Computed values

* Cs₃H₅Hg (I4/mcm): r²SCAN with spin–orbit coupling valence spin splitting 0.00 meV, valence spin splitting coefficient α 0.00 eV Å, conduction spin splitting 0.00 meV, conduction spin splitting coefficient α 0.00 eV Å
* Br₅CaCs₂Na (Cmc2₁): r²SCAN with spin–orbit coupling valence spin splitting 0.00 meV, conduction spin splitting 0.00 meV
* alpha-cuprous aluminum chloride: r²SCAN with spin–orbit coupling valence spin splitting 0.00 meV, conduction spin splitting 0.00 meV
* Br₄Cs₂F₂Ti (C2/m): r²SCAN with spin–orbit coupling valence spin splitting 0.00 meV, valence spin splitting coefficient α 0.00 eV Å, conduction spin splitting 0.00 meV, conduction spin splitting coefficient α 0.00 eV Å
* O₉S₂Ta₂ (P2₁/c): r²SCAN with spin–orbit coupling valence spin splitting 0.00 meV, valence spin splitting coefficient α 0.00 eV Å, conduction spin splitting 0.00 meV, conduction spin splitting coefficient α 0.00 eV Å
* Cd₂CsF₇Na₂ (I4/mmm): r²SCAN with spin–orbit coupling valence spin splitting 0.00 meV, valence spin splitting coefficient α 0.00 eV Å, conduction spin splitting 0.00 meV, conduction spin splitting coefficient α 0.00 eV Å
* AgCd₂InS₄ (Cm): r²SCAN with spin–orbit coupling valence spin splitting 0.00 meV, valence spin splitting coefficient α 0.24 eV Å, conduction spin splitting 0.00 meV, conduction spin splitting coefficient α 0.05 eV Å
* silver hexaselenohypodiphosphate (P2₁2₁2₁): r²SCAN with spin–orbit coupling valence spin splitting 4 meV, conduction spin splitting 5 meV, conduction spin splitting coefficient α 0.17 eV Å